First-principles data

## a-SiO₂ (4.1 OH/nm²), C atom (in a molecule with no bond to the surface; bonded to H and 2 C; one of 4 alike) of intact adsorbed benzotriazole, coverage 0.69 per nm²
PBEsol ΔSCF on r2SCAN+rVV10 geometries results
remark: not checked against measurements; one small patch, and a learned potential made the glass; the surface is metastable, as it has a lower form
core-level C 1s binding-energy shift (relative to C bonded to H and 2 C in gaseous benzotriazole, a mean over 4 such atoms): -0.63 eV